At the ωB97M-V//ωB97X-D3(BJ) level, the gas-phase dissociation Co(CO)(NO)(PMe3)⁺ → Co(CO)(PMe3) + NO⁺ (remark: not checked against measurements; far from the other functionals; spin-contaminated) shows a dissociation energy at 0 K of 4.77 eV. According to ωB97M-V//ωB97X-D3(BJ), the gas-phase dissociation BCl2(iPr-amd)⁻ → BCl(iPr-amd) + Cl⁻ (iPr-amd: N,N'-diisopropylacetamidinato) (remark: not checked against measurements) has a dissociation energy at 0 K of 1.04 eV. At the ωB97M-V//ωB97X-D3(BJ) level, BCl2(NiPr2)⁺ → Cl⁺ + BCl(NiPr2) in the gas phase (remark: not checked against measurements) shows a dissociation energy at 0 K of 9.59 eV. At the ωB97M-V//ωB97X-D3(BJ) level, the gas-phase dissociation Co(vtms)(CO)(NO)⁻ → Co(vtms)(NO)⁻ + CO (vtms: vinyltrimethylsilane) (remark: not checked against measurements; the double hybrid and the other functionals disagree; spin-contaminated) shows a dissociation energy at 0 K of 1.30 eV. At the ωB97M-V//ωB97X-D3(BJ) level, the gas-phase dissociation NbPhCl4⁺ → NbCl4⁺ + Ph (remark: not checked against measurements) shows a dissociation energy at 0 K of 1.24 eV. According to ωB97M-V//ωB97X-D3(BJ), the gas-phase dissociation CuF(hfac)⁻ → CuF⁻ + hfac (hfac: hexafluoroacetylacetonato) (remark: not checked against measurements) has a dissociation energy at 0 K of 5.11 eV. According to ωB97M-V//ωB97X-D3(BJ), the gas-phase dissociation ScCl3(PMe3)⁺ → ScCl2(PMe3)⁺ + Cl (remark: not checked against measurements) has a dissociation energy at 0 K of 2.29 eV. At the ωB97M-V//ωB97X-D3(BJ) level, the gas-phase reaction WF5(NiPr2)⁻ → WF5⁻ + NiPr2 (remark: not checked against measurements) shows a dissociation energy at 0 K of 3.26 eV. According to ωB97M-V//ωB97X-D3(BJ), the gas-phase dissociation S(OH)(OtBu)⁻ (rearranged) → S(OtBu) + OH⁻ (remark: not checked against measurements) has a dissociation energy at 0 K of 2.64 eV. According to ωB97M-V//ωB97X-D3(BJ), the gas-phase dissociation Zr(OMe)3(OSiMe3)⁺ → Zr(OMe)2(OSiMe3) + OCH3⁺ (rearranged) (remark: not checked against measurements) has a dissociation energy at 0 K of 3.25 eV. At the ωB97M-V//ωB97X-D3(BJ) level, the gas-phase dissociation SeH(NEt2)⁺ → SeH⁺ + NEt2 (remark: not checked against measurements; the ion is at best metastable) shows a dissociation energy at 0 K of 4.23 eV. According to ωB97M-V//ωB97X-D3(BJ), the gas-phase dissociation Cr(C6H6)⁻ (in loosely held pieces) → Cr⁻ + C6H6 (remark: not checked against measurements) has a dissociation energy at 0 K of 0.12 eV. According to ωB97M-V//ωB97X-D3(BJ), the gas-phase dissociation Pt(OH)(acac)⁻ → Pt(acac) + OH⁻ (acac: acetylacetonato) (remark: not checked against measurements) has a dissociation energy at 0 K of 3.45 eV. According to ωB97M-V//ωB97X-D3(BJ), the gas-phase dissociation La(SiMe3)Cl2⁺ → LaCl2 + SiMe3⁺ (remark: not checked against measurements) has a dissociation energy at 0 K of 1.57 eV. At the ωB97M-V//ωB97X-D3(BJ) level, the gas-phase dissociation SiH3(SMe)⁺ → SiH3 + SMe⁺ (rearranged) (remark: not checked against measurements) shows a dissociation energy at 0 K of 2.54 eV.